Simulation summary

thermal ALD of NiAl on Al/Ni-terminated NiAl(110) from Ni(EtCp)2, then Al(CH3)3, then H2, doses: 10 Pa for 2 s then 100 Pa for 10 s then 100 Pa for 10 s, with 5 s purges
functional: a mean-field microkinetic model on RPBE//rev-vdW-DF2 (worse than guessing on published processes)
remark: this model missed its lab check; growth from the precursor alone may be false; the model has no sink for the precursor's carbon, so any that stays limits growth; no growth of NiAl; that may be false, as this functional puts deposition too far uphill
net Al growth per cycle (100 °C): 0.00 atoms/nm²
net Ni growth per cycle (100 °C): 0.00 atoms/nm²